Simulation summary

trigonal CsRbPaBr₆ (cesium rubidium protactinium bromide) (P3̄1c)
functional: r2SCAN+rVV10
volume: 42.1 Å³/atom

monoclinic Rb₃NaAu₂Bi₂ intermetallic (Pm)
functional: r2SCAN+rVV10
volume: 35.2 Å³/atom

CsUCl5 (C2/c)
functional: r2SCAN+U
volume: 35.0 Å³/atom

YbOs2 (P63/mmc)
functional: r²SCAN
volume: 17.4 Å³/atom